formula; space group; case; functional; ionization energy [eV]; measured
alpha-CsCl; Pm-3m; (110) surface, 14.1 Å film; hybrid DFT (HSE06); 6.34; CsCl (Pm-3m): ionisation energy = 7.71 eV (photoelectric threshold)